{"compound": "Zr6N5", "space_group": "C2/m", "system": "(110) surface, 9.3 Å film", "method": "PBEsol", "work function φ [eV]": 3.3}
{"compound": "Sb2Se3", "system": "Bi substituting for Se (site 1 of 2) in a sheet, 1 in 18", "method": "HSE06", "remark": "doubtful: the result may have an error that comes from the set-up or the analysis", "work function φ [eV]": 4.3}
{"compound": "CuZnTe2", "space_group": "P3m1", "system": "(11-20) surface, 8.3 Å film", "method": "PBEsol", "work function φ [eV]": 5.2}
{"compound": "OsAcRb2O6", "space_group": "Fm-3m", "system": "(110)-oriented surface, film 6.1 angstroms in thickness", "method": "PBEsol", "work function φ [eV]": 3.1}
{"compound": "SnHgSe2", "space_group": "R3m", "system": "sheet, 2 layers", "method": "LDA", "remark": "doubtful", "work function φ [eV]": 4.4}
{"compound": "Nb2ZrCN2", "space_group": "P-3m1", "system": "(10-10)-oriented surface, film 8.2 angstroms in thickness", "method": "optB88-vdW", "work function φ [eV]": 4.3}
{"compound": "V4NiGa", "space_group": "Cmmm", "system": "(100) surface, 5.9 Å film", "method": "r2SCAN", "work function φ [eV]": 4.5}
{"compound": "In2CaBa2Sb4", "space_group": "C2/m", "system": "(010)-oriented surface, film 7.7 angstroms in thickness", "method": "r2SCAN", "work function φ [eV]": 3.6}
{"compound": "Ta5Rh4Pd", "space_group": "P4/mmm", "system": "(101) surface, 5.6 Å film", "method": "vdW-DF-C09", "work function φ [eV]": 4.1}
{"compound": "Mn2CoSb", "space_group": "F-43m", "system": "(110) surface, 8.3 Å film", "method": "HSE06", "remark": "doubtful", "work function φ [eV]": 4.4}
{"compound": "PdRhLaP2", "space_group": "P4/nmm", "system": "(100)-oriented surface, film 4.2 angstroms in thickness", "method": "r2SCAN", "work function φ [eV]": 3.9}
{"compound": "InTi2N", "space_group": "P63/mmc", "system": "(10-10)-oriented surface, film 5.3 angstroms in thickness", "method": "r2SCAN", "work function φ [eV]": 4.0}
{"compound": "Pd2GdSi", "space_group": "Pnma", "system": "(100)-oriented surface, film 11.0 angstroms in thickness", "method": "HISS", "work function φ [eV]": 4.4}
{"compound": "Ta3W4Mo2", "space_group": "P-3m1", "system": "(10-10) surface, 7.8 Å film", "method": "r2SCAN", "work function φ [eV]": 4.1}
{"compound": "PtIr5", "space_group": "Cmmm", "system": "(010)-oriented surface, film 11.6 angstroms in thickness", "method": "HSE06", "work function φ [eV]": 5.8}
{"compound": "Ga5CrTi6", "space_group": "Immm", "system": "(001)-oriented surface, film 18.0 angstroms in thickness", "method": "r2SCAN", "work function φ [eV]": 4.3}
{"compound": "PtAuSn4", "space_group": "P4/mmm", "system": "(101) surface, 15.2 Å film", "method": "N12", "work function φ [eV]": 3.8}
{"compound": "Sn2RhCa", "system": "(001) thin film, ~15 Å thick, outermost Sn replaced by Pb", "method": "rVV10", "work function φ [eV]": 4.0}
{"compound": "Ni2PdCo", "space_group": "P-6m2", "system": "(11-20)-oriented surface, film 5.1 angstroms in thickness", "method": "r2SCAN", "work function φ [eV]": 4.4}
{"compound": "Ni2PdPt2Fe5", "space_group": "Pmmm", "system": "(110)-oriented surface, film 6.4 angstroms in thickness", "method": "HSE06", "work function φ [eV]": 4.6}
{"compound": "CrIr4", "space_group": "I4/m", "system": "(001) surface, 9.4 Å film", "method": "LDA", "work function φ [eV]": 5.2}
{"compound": "Sr2P", "space_group": "Fd-3m", "system": "(001)-oriented surface, film 6.2 angstroms in thickness", "method": "PBEsol", "work function φ [eV]": 2.7}
{"compound": "GaZn2CaSi", "system": "(100) thin film, ca. 8 Å thick, in the ordered crystal's own setting", "method": "HSE06", "work function φ [eV]": 4.0}
{"compound": "CuAgYLa", "space_group": "F-43m", "system": "(110)-oriented surface, film 5.1 angstroms in thickness", "method": "PBEsol", "work function φ [eV]": 2.9}
{"compound": "Cr4Fe", "space_group": "C2/m", "system": "(100) surface, 11.5 Å film", "method": "TM", "work function φ [eV]": 4.4}
{"compound": "SnRuSc2", "system": "(110) thin film, around 9 Å in thickness, indices relative to the ordered structure's axes, outermost Ru exchanged for Rh", "method": "PBEsol", "work function φ [eV]": 3.9}
{"compound": "Mg2Zr2Zn", "system": "(001) film, about 10 Å thick (on the ordered crystal's own axes), with In for the outermost Mg", "method": "PBEsol", "work function φ [eV]": 4.1}
{"compound": "SnTi2N", "space_group": "P63/mmc", "system": "(11-20)-oriented surface, film 7.8 angstroms in thickness", "method": "HSE03", "work function φ [eV]": 3.6}
{"compound": "BiTi", "space_group": "P4/nmm", "system": "freestanding sheet, 1 monolayer", "method": "rev-vdW-DF2", "remark": "doubtful", "work function φ [eV]": 4.5}
{"compound": "Sr2Cu", "system": "(110) film, about 8 Å thick", "method": "HSE06", "work function φ [eV]": 2.5}
{"compound": "AgGe2As3", "space_group": "Cc", "system": "(010)-oriented surface, film 12.2 angstroms in thickness", "method": "PBEsol", "remark": "doubtful: this method may have relaxed the cell to another structure than the given one", "work function φ [eV]": 4.8}
{"compound": "Ca4Rh2Zn3", "space_group": "C2/m", "system": "(001) surface, 13.1 Å film", "method": "r2SCAN", "work function φ [eV]": 2.8}